Simulation summary

At the ωB97M-V//r²SCAN+rVV10 level, the reaction O-Si(OMe)3* + H2O → O-Si(OH)(OMe)2* + MeOH (co-reactant's ligand exchange; following O-H* + Si(OMe)4 → O-Si(OMe)3* + MeOH; the grafted Si is bonded to one O of the surface) on amorphous SiO2 with 4.1 OH per nm² (1.45 nm² cell) (remark: r2SCAN+rVV10 missed its lab check on barriers; a higher saddle may lie on the way; one patch of a glass that a learned potential made) shows an activation barrier (from the adsorbed state) of 1.14 eV, a transition-state energy (relative to the separated reactants) of 0.69 eV and a reverse barrier (from the adsorbed products) of 0.77 eV.

At the rev-vdW-DF2//r²SCAN+rVV10 level, the etch step (*Ge)GeH3 + *Ge-H → *Ge + *Ge + GeH4(g) (GeH4 leaving, with a neighbour's H; once the site has reacted with 2 H2) on Ge(100)-(2×1), with one H on each dimer atom (1.28 nm² cell) (remark: r2SCAN+rVV10 missed its lab check on barriers) shows an activation barrier of 1.16 eV and an overall barrier (largest rise from any state to a later one, desorption included) of 1.16 eV.

According to HSE06-D3(BJ)//r²SCAN+rVV10, the etch step (*N)2SnF2 + HF(g) + H2O(g) → (*N)SnF3···*NH + H2O(g) (HF adding across the Sn-N back bond, with H2O as the proton's relay; once the site has reacted with 1 HF; Sn in place of the reacting Si atom; the site also has a dative bond to *NH2) on β-Si3N4(0001) with 6.0 × 10¹⁴ NH2/cm² and 6.0 × 10¹⁴ NH/cm² (computational cell spanning 1.50 nm² in the surface plane) (remark: r2SCAN+rVV10 missed its lab check on barriers; a proton is already shared or passed in the adsorbed state) has an activation barrier (from the adsorbed state) of 0.78 eV.

According to HSE06-D3(BJ)//r²SCAN+rVV10, the etch step (*Si)2(*SiI)SiI + HF(g) → (*Si)2SiIF + *SiHI (HF breaking the Si-Si dimer bond) on (100) silicon with a 2×1 dimer reconstruction and every dimer atom singly I-terminated (computational cell spanning 1.18 nm² in the surface plane) (remark: r2SCAN+rVV10 missed its lab check on barriers; a higher saddle may lie on the way; a lower path may exist; includes the strain of a crowded layer) has an activation barrier (from the adsorbed state) of 2.53 eV, a transition-state energy (relative to the separated reactants) of 2.32 eV and a reverse barrier of 1.99 eV.

At the HSE06-D3(BJ)//r²SCAN+rVV10 level, the reaction GeH4(g) → GeH3* + H* (dissociative adsorption; GeH3 goes to the N atom and H to the In atom) at two top atoms that face each other across a trough (bare In and bare N) on clean InN(10-10) (1.61 nm² cell) (remark: r2SCAN+rVV10 missed its lab check on barriers) shows an activation barrier (from the adsorbed state) of 0.15 eV, a transition-state energy (relative to the separated reactants) of -0.39 eV, a reverse barrier of 1.29 eV and an overall barrier (largest rise from any state to a later one) of 0.15 eV.

At the rev-vdW-DF2//r²SCAN+rVV10 level, the reaction Si2H6(g) → Si2H5* + H* (dissociative adsorption; Si2H5 goes to the Ge atom and H to the B atom) at the two atoms of one dimer (bare Ge and bare B) on clean Ge(001)-2x1 (cell cross-section 2.56 nm² parallel to the surface) (remark: r2SCAN+rVV10 missed its lab check on barriers; a barrierless path may exist; one fragment hasn't reached its own site) shows an activation barrier (from the adsorbed state) of 0.19 eV, a transition-state energy (relative to the separated reactants) of -0.22 eV and an overall barrier (largest rise from any state to a later one) of 0.19 eV.

At the ωB97M-V//r²SCAN+rVV10 level, the ligand transfer F* + Sn(CH3)4 → CH3* + SnF(CH3)3, which hands CH3 to a top Hf atom (originally bonded to 6 F) on (100) HfF4 surface (simulation cell with a 1.52 nm² cross-section parallel to the surface) (remark: r2SCAN+rVV10 missed its lab check on barriers) shows an activation barrier (from the adsorbed state) of 0.56 eV, a transition-state energy (relative to the separated reactants) of 0.01 eV and a reverse barrier (from the adsorbed products) of 0.68 eV.

At the r²SCAN+rVV10 level, the ligand transfer F* + SiF3Cl → Cl* + SiF4, which hands Cl to a top Ga atom (originally bonded to 3 F and 2 O) on fluorinated β-phase Ga2O3(010) with 11.6 F per square nanometre (simulation cell with a 1.37 nm² cross-section parallel to the surface) (remark: this method missed its lab check on barriers; the barrier may be largely the molecule's release from another site; the surface is metastable, as it has a lower form) shows an activation barrier (from the adsorbed state) of 0.47 eV, a transition-state energy (relative to the separated reactants) of -0.47 eV and a reverse barrier (from the adsorbed products) of 0.21 eV.

At the r²SCAN+rVV10 level, the reaction B-O + CH3OH → B-OCH3 + H-O of one molecule with one B-O bond in Si28B6P4O75 model of BPSG with three B and two P for every 14 Si (mean from a sample of 3 typical bonds) (remark: barely checked against measurements; the glass is a bond-switching model; probably about 0.2 eV too low, to judge by coupled cluster on molecules; at some sites the attacked bond doesn't fully break; at some sites it includes the molecule's move from another atom, where it may react more easily) shows an activation barrier (from the molecule's lowest state beside the bond) of 1.62 eV.

At the r²SCAN+rVV10 level, the reaction SiCl4 → SiCl3* + Cl* (dissociative adsorption) on clean (111) surface of Ir (cell cross-section 1.02 nm² parallel to the surface) (remark: this method missed its lab check on barriers) shows an activation barrier (from the adsorbed state) of 0.01 eV, a transition-state energy (relative to the separated reactants) of -1.07 eV, a reverse barrier of 1.00 eV and an overall barrier (largest rise from any state to a later one) of 0.01 eV.

According to RPBE//r²SCAN+rVV10, the etch step CH3F(g) → CH3 (on 3 Ti) + F (on 3 Ti) (CH3F breaking its C-F bond) on bare Ti-terminated TiN(111) (simulation cell with a 0.93 nm² cross-section parallel to the surface) (remark: not checked against measurements; its electronic state is in doubt; r2SCAN+rVV10's magnetism here may be an artefact) has an activation barrier (from the adsorbed state) of 0.37 eV, a transition-state energy (relative to the separated reactants) of 0.35 eV and a reverse barrier of 3.97 eV.

At the HSE06-D3(BJ)//r²SCAN+rVV10 with a ωB97M-V cluster correction level, the etch step H(g) → H (on the site's own Si), with the surface's Si-Ge parted (the first reaction of H• near the Si-Ge back bond of (*Ge)(*GeCl)(*Si)SiCl) on Si0.5Ge0.5(100)-(2×1) with its dimer atoms each bearing one Cl (simulation cell with a 1.22 nm² cross-section parallel to the surface) (remark: r2SCAN+rVV10 missed its lab check on barriers; another bond may react more easily; one random arrangement of the alloy; semilocal DFT tends to lower or remove radicals' barriers; the saddle may be that of another motion) shows an activation barrier (from the adsorbed state) of 0.02 eV, a transition-state energy (relative to the separated reactants) of 0.05 eV, a reverse barrier of 1.45 eV and an overall barrier (largest rise from any state to a later one) of 0.05 eV.